hybrid DFT (HSE06) predicts that monoclinic N3 W1 Y1 [C2/c] (pressurized to 5 GPa) has a lattice parameter a of 10.72 angstrom, a b lattice parameter of 9.139 angstrom, a c lattice constant of 6.051 angstrom, a ρ of 7.453 g/cm³, a mean nearest-neighbour distance of 1.910 angstrom and a shortest W–X distance (X in the first shell) of 1.766 angstrom.
BLYP gives monoclinic Ge3 Mn1 S1 Se3 [Cm] (remark: not the ground state) a magnetic moment of 0.62 Bohr magnetons per atom.
DFT (r2SCAN) predicts that Na3LuCl6 [R-3] has an elastic tensor component C33 of 43.07 GPa, an elastic tensor component C44 of 14.19 GPa, a Poisson's ratio (Voigt–Reuss–Hill average) of 0.299, an isotropic aggregate V_P of 3.650 km s⁻¹, a polycrystalline transverse sound velocity of 1.955 km s⁻¹ and an elastic Debye temperature θ_D of 219.9 K.
DFT-PBEsol predicts that palladium has a theoretical bandgap of 0.00 eV. Experimentally, it has a band gap of 0 eV (a metal, no gap).